First-principles data

Compound & Space group & Case & Method & Remark & Result \\
\hline
TiTa4Re5 & P4/mmm & on the lattice of TiTa4Mn5 & LDA & - & electronic density of states near the Fermi level (within about 0.2 eV) 0.478 states/eV per atom \\
AlCu$_{7}$ & #139 & - & PBEsol & - & electronic density of states near the Fermi level (within about 0.2 eV) 0.291 states/eV per atom \\
HfVSeTe3 & Pm & - & PBEsol & - & electronic density of states near the Fermi level (within about 0.2 eV) 0.501 states/eV per atom; spin polarisation of the electronic states near the Fermi level 63.20 %; maximum spin magnetic moment on a single atom 1.893 μB \\
Zr4W & I4/m & - & LDA & - & electronic density of states near the Fermi level (within about 0.2 eV) 1.194 states/eV per atom \\
HfFePd6 & P4/mmm & -1.6% biaxial strain in the (001) plane & PBEsol & - & electronic density of states near the Fermi level (within about 0.2 eV) 0.507 states/eV per atom; spin polarisation of the electronic states near the Fermi level -21.35 %; maximum spin magnetic moment on a single atom 3.330 μB; MAE (positive for easy axis) 0.015 meV atom⁻¹; volumetric magnetocrystalline anisotropy K$_{mc}$ (positive for easy axis, negative for easy plane) 0.165 MJ/m³; orbital part of the moment on the most strongly magnetic element 0.082 μB \\
Mo$_{3}$HfC$_{2}$N$_{2}$ & #12 & - & r²SCAN & - & electronic density of states near the Fermi level (within about 0.2 eV) 0.218 states/eV per atom \\
LaGe & #63 & - & HISS & - & electronic density of states near the Fermi level (within about 0.2 eV) 0.590 states/eV per atom; mean carrier speed at the Fermi energy 3.945 10⁵ m/s; G$_{H}$ 48.67 GPa; isotropic Young's modulus in the Voigt–Reuss–Hill (VRH) scheme 119.1 GPa; polycrystalline Poisson's ratio ν (Hill average) 0.223; speed of sound (longitudinal, polycrystalline) 4.570 km/s \\
Ni$_{3}$Co$_{5}$Ir$_{2}$ & #156 & - & BEEF-vdW & - & electronic density of states near the Fermi level (within about 0.2 eV) 1.153 states/eV per atom; spin polarisation of the electronic states near the Fermi level -44.41 %; maximum spin magnetic moment on a single atom 1.817 μB \\
AgCu5Sn2 & Pmm2 & - & HSE12s & - & electronic density of states near the Fermi level (within about 0.2 eV) 0.201 states/eV per atom \\
NiW$_{3}$Ti$_{2}$ & #5 & P = 6 GPa & AM05 & - & electronic density of states near the Fermi level (within about 0.2 eV) 0.933 states/eV per atom \\
Mg3Pd4Ga2 & P-3m1 & +1.2% biaxial strain in the (0001) plane & HSE06 & - & electronic density of states near the Fermi level (within about 0.2 eV) 0.294 states/eV per atom; mean biaxial stress (tension positive) 2.492 GPa \\
GaNi$_{5}$Se$_{2}$ & #139 & -1% biaxial strain parallel to (001) & rVV10 & - & electronic density of states near the Fermi level (within about 0.2 eV) 0.552 states/eV per atom; strain energy E$_{s}$ 1.425 meV atom⁻¹; mean biaxial stress (tension positive) -1.693 GPa \\
AlInScAg & #47 & -1.5% strain applied along the [010] axis & PBEsol & - & electronic density of states near the Fermi level (within about 0.2 eV) 0.519 states/eV per atom; mean carrier speed at the Fermi energy 6.142 10⁵ m/s; strain energy E$_{s}$ 1.450 meV atom⁻¹; uniaxial stress σ (positive in tension) -1.564 GPa \\
Mg$_{3}$Ti$_{5}$ & #65 & - & PBEsol & - & electronic density of states near the Fermi level (within about 0.2 eV) 1.486 states/eV per atom; G$_{H}$ 34.43 GPa; isotropic Young's modulus in the Voigt–Reuss–Hill (VRH) scheme 90.58 GPa; polycrystalline Poisson's ratio ν (Hill average) 0.315; speed of sound (longitudinal, polycrystalline) 5.948 km/s; polycrystalline shear wave velocity 3.089 km/s \\
ZnNi$_{2}$ & #71 & - & PBEsol & - & electronic density of states near the Fermi level (within about 0.2 eV) 1.225 states/eV per atom; mean carrier speed at the Fermi energy 2.412 10⁵ m/s \\
D022 Al$_{3}$Nb & - & -2% biaxial strain parallel to (110) & v2-sregTM & - & electronic density of states near the Fermi level (within about 0.2 eV) 0.154 states/eV per atom; mean carrier speed at the Fermi energy 2.869 10⁵ m/s \\
Ga$_{5}$N$_{2}$PSb$_{2}$ & #160 & - & SOGGA & - & electronic density of states near the Fermi level (within about 0.2 eV) 0.162 states/eV per atom \\
Cu$_{3}$AgNi & #8 & - & PBEsol & - & electronic density of states near the Fermi level (within about 0.2 eV) 0.451 states/eV per atom \\
A15 V$_{3}$Ge & #223 & +0.5% strain applied along the [110] axis & BLYP & - & electronic density of states near the Fermi level (within about 0.2 eV) 1.599 states/eV per atom \\
NaGeO & #139 & - & PBEsol & - & electronic density of states near the Fermi level (within about 0.2 eV) 0.240 states/eV per atom \\
CoAu2CuIn & P3m1 & - & r²SCAN & - & electronic density of states near the Fermi level (within about 0.2 eV) 0.443 states/eV per atom; spin polarisation of the electronic states near the Fermi level -30.77 %; maximum spin magnetic moment on a single atom 1.882 μB \\
ReAu3Cu & C2/c & -3% biaxial strain in the (100) plane & r²SCAN & doubtful: the cells may differ in a second way, such as a distortion that only some of them made, so their differences needn't come from the stated change & electronic density of states near the Fermi level (within about 0.2 eV) 0.467 states/eV per atom; spin polarisation of the electronic states near the Fermi level 22.38 %; maximum spin magnetic moment on a single atom 1.776 μB \\
LaNi5 & P6/mmm & on the lattice of PuNi5 & LDA & - & electronic density of states near the Fermi level (within about 0.2 eV) 1.148 states/eV per atom; maximum spin magnetic moment on a single atom 0.000 μB \\
tetragonal Pt$_{2}$Si & - & -1% strain applied along the [110] axis & PBEsol & - & electronic density of states near the Fermi level (within about 0.2 eV) 0.242 states/eV per atom; mean carrier speed at the Fermi energy 10.83 10⁵ m/s; strain energy E$_{s}$ 1.780 meV atom⁻¹; uniaxial stress σ (positive in tension) -3.796 GPa \\